Computed values

monoclinic Nb3CoNi7 (Cm, #8); PBE; near-Fermi-level density of states (DOS, window half-width ≈ 0.4 eV) 0.683 states/eV per atom; formation energy referenced to the C2/m phases of Nb3Co8 and Nb3Ni8 -5.125 meV per atom
rhombohedral TaMoCN (R3m, #160); PBEsol; near-Fermi-level density of states (DOS, window half-width ≈ 0.4 eV) 0.371 states/eV per atom
monoclinic Si6C5Ge (Cm, #8), neutral Si_C defect (site 5 of 5), 24-atom host supercell; PBEsol; near-Fermi-level density of states (DOS, window half-width ≈ 0.4 eV) 0.091 states/eV per atom
trigonal Zr2TiN3 (P-3m1, #164), Hf_Zr defect, with 25% hafnium; WC; near-Fermi-level density of states (DOS, window half-width ≈ 0.4 eV) 0.354 states/eV per atom
Si5C4Sn (P1); BLYP; near-Fermi-level density of states (DOS, window half-width ≈ 0.4 eV) 0.073 states/eV per atom
tetragonal Ba2TiNbO6 (P4/mmm, #123), neutral H_i defect, 30-atom host supercell; r2SCAN+SOC; near-Fermi-level density of states (DOS, window half-width ≈ 0.4 eV) 0.246 states/eV per atom
cubic CsKBi2O6 (Fm-3m, #225); r2SCAN+D4; near-Fermi-level density of states (DOS, window half-width ≈ 0.4 eV) 0.302 states/eV per atom
cubic Si7C (P-43m, #215); GFN1-xTB (tight binding); near-Fermi-level density of states (DOS, window half-width ≈ 0.4 eV) 0.215 states/eV per atom
B1 aluminium arsenide, Hg_Al defect, on 1 of 16 sublattice sites; LDA; near-Fermi-level density of states (DOS, window half-width ≈ 0.4 eV) 0.415 states/eV per atom
TiTaC2 (Pmmn), V substituting for Ti, 1 in 8; PBEsol; near-Fermi-level density of states (DOS, window half-width ≈ 0.4 eV) 0.310 states/eV per atom
monoclinic CoPt2Ni (P2/m, #10), neutral V_Ni defect, 32-atom host supercell; r²SCAN; near-Fermi-level density of states (DOS, window half-width ≈ 0.4 eV) 0.862 states/eV per atom; spin polarization P close to the Fermi level -59.03 %; net μ_spin per cell 29 μB; maximum spin magnetic moment on a single atom 2.212 μB
C15 KBi2; LAK (remark: doubtful: the k-mesh, or the interpolation on it, may be too coarse); near-Fermi-level density of states (DOS, window half-width ≈ 0.4 eV) 0.302 states/eV per atom
Mo (Im-3m), neutral Mo vacancy, 32-atom cell; PBEsol (remark: doubtful); near-Fermi-level density of states (DOS, window half-width ≈ 0.4 eV) 0.629 states/eV per atom
trigonal HfNbS4 (P-3m1, #164), N_S defect (next to 3 Hf), with 25% nitrogen; PBE+D3(BJ); near-Fermi-level density of states (DOS, window half-width ≈ 0.4 eV) 0.539 states/eV per atom
monoclinic Fe2CoNiB4 (Pm, #6); PBE; near-Fermi-level density of states (DOS, window half-width ≈ 0.4 eV) 0.569 states/eV per atom; spin polarization P close to the Fermi level -37.69 %; maximum spin magnetic moment on a single atom 0.855 μB
tetragonal dinickel boride (Ni2B) (I4/mcm, #140), Co_Ni defect, with 6.25% cobalt; PBEsol; near-Fermi-level density of states (DOS, window half-width ≈ 0.4 eV) 0.699 states/eV per atom
trigonal Ga3Al3N5P (P3m1, #156), O_N defect (site 3 of 5), on 1 of 15 sublattice sites; PBEsol; near-Fermi-level density of states (DOS, window half-width ≈ 0.4 eV) 0.133 states/eV per atom
tetragonal Ru4Pb4O13 (I-4m2, #119), neutral V_Pb defect, 42-atom host supercell; r²SCAN; near-Fermi-level density of states (DOS, window half-width ≈ 0.4 eV) 0.532 states/eV per atom
hexagonal elemental tin (Sn) (P63/mmc, #194), P_Sn defect (site 1 of 2), with 12.5% phosphorus; PBEsol (remark: doubtful); near-Fermi-level density of states (DOS, window half-width ≈ 0.4 eV) 0.219 states/eV per atom
costibite cobalt sulfoantimonide (Pmn21, #31); PBE; near-Fermi-level density of states (DOS, window half-width ≈ 0.4 eV) 0.248 states/eV per atom
tetragonal Si3C (P-4m2, #115); LDA; near-Fermi-level density of states (DOS, window half-width ≈ 0.4 eV) 0.134 states/eV per atom
Co2GaAl2 (P3m1), Si substituting for Al (6-fold site), 1 in 12; PBEsol; near-Fermi-level density of states (DOS, window half-width ≈ 0.4 eV) 0.698 states/eV per atom
Ti2VN3 (I4/mmm), Co substituting for V, 1 in 5; r²SCAN; near-Fermi-level density of states (DOS, window half-width ≈ 0.4 eV) 0.547 states/eV per atom
trigonal Ge2Si3C3Sn2 (P3m1, #156), neutral Li_i defect, 30-atom host supercell; PBEsol; near-Fermi-level density of states (DOS, window half-width ≈ 0.4 eV) 0.142 states/eV per atom